a Si dangling bond (backed by two O and one Si) near the interface of SiO2 on Si(001) (model 2), 0.9 Å into the amorphous SiO2 from interface 1, total charge 0, reaction: Si-H + HCl → Si-Cl + H2
functional: r2SCAN+rVV10
remark: one path at one site in one model; not checked against measurements
reactant-state energy measured from the neutral passivated site and a gas-phase HCl molecule at infinite separation: -0.38 eV
transition-state energy relative to the isolated neutral passivated site and gas-phase HCl: 1.06 eV
ΔE of the final state (reference: passivated site alone at q = 0 and free HCl): -0.34 eV
reaction energy referenced to isolated reactants, with the products fully separated: -0.94 eV

near-interface Si dangling bond with three C neighbours in SiO$_{2}$ on the polar 4H-SiC surfaces, 0.8 Å into the 4H-SiC from interface 1, the Si face, (0001), of 4H-SiC against SiO2, total charge 0, reaction: Si-H + HCl → Si-Cl + H2
functional: RPBE
remark: one path at one site in one model; not checked against measurements
reactant-state energy measured from the neutral passivated site and a gas-phase HCl molecule at infinite separation: 1.31 eV
transition-state energy relative to the isolated neutral passivated site and gas-phase HCl: 2.61 eV
ΔE of the final state (reference: passivated site alone at q = 0 and free HCl): 1.5 eV
reaction energy referenced to isolated reactants, with the products fully separated: 1.15 eV